DFT results

crystal, space group, case, theory, remark, result
orthorhombic HfN3NbZr, No. 44, -1% uniaxial deformation along [100], DFT-PBEsol, -, largest Hf–ligand distance in the first coordination shell 2.230 Å; mean transverse strain ε_trans 0.298 %
hexagonal K5LiSe3, No. 189, -, DFT-PBEsol, -, mean atomic volume 34.4 Å³ per atom
rhombohedral BiGeMgP, No. 160, -, revPBE, doubtful, density of states N(E) averaged over approximately EF ± 0.2 eV 0.393 states/eV per atom
VMoSSe3, P3m1, -, MACE-MPA-0 (machine-learned potential), doubtful: it includes the strain energy of another functional's geometry, heat of formation -0.72 eV per atom
rhombohedral ordered CdS0.5Te0.5, No. 160, -, optB88-vdW, -, mean atomic volume 30.6 Å³ per atom
rhombohedral Al3As3GaSb, No. 160, -, DFT-HSE06, -, calculated energy gap 1.03 eV
tetragonal sodium octafluoroprotactinate(V), No. 139, +2.4% uniaxial deformation along [001], DFT-PBEsol, without LO-TO splitting, top zone-centre optical mode 529 cm^-1
trigonal AgI3Na2, No. 164, +0.8% biaxial strain parallel to (0001), HSE06@PBE, -, calculated minimum direct band gap 3.596 eV
ScAlN2, R3m, -, DFT-PBEsol, doubtful: it includes the strain energy of another functional's geometry, heat of formation -1.45 eV per atom
hexagonal CeZn5, No. 191, -, RPBE+D3, doubtful, density of states N(E) averaged over approximately EF ± 0.2 eV 1.135 states/eV per atom; spin polarisation in the vicinity of the Fermi level 59.45 %
monoclinic ordered Si0.5Ge0.125Sn0.375, No. 8, -1.5% biaxial strain parallel to (001), DFT (LDA), -, mean atomic volume 24.0 Å³ per atom
trigonal AlHfN3Zr, No. 156, with the lattice vectors of HfZrCrN3, DFT-r2SCAN, -, average nearest-neighbor distance 2.156 Å; average distance from the Al site to its 6 nearest neighbors 2.123 Å
tetragonal NbO6Pb2Ti, No. 123, +1.5% shear deformation between [100] and [001], DFT-PBEsol, -, density of states N(E) averaged over approximately EF ± 0.2 eV 0.239 states/eV per atom
trigonal CdPbSe2, No. 156, -, DFT-PBEsol, -, mean atomic volume 32.8 Å³ per atom
Zr2Ga3Al3, I-4m2, +0.8% biaxial strain in the (001) plane, DFT-r2SCAN, -, density of states N(E) averaged over approximately EF ± 0.2 eV 0.249 states/eV per atom
orthorhombic ordered Ge0.375Si0.625, No. 35, -, Tersoff (force field), -, lowest zone-centre optic mode frequency (negative when imaginary) 172.3 cm^-1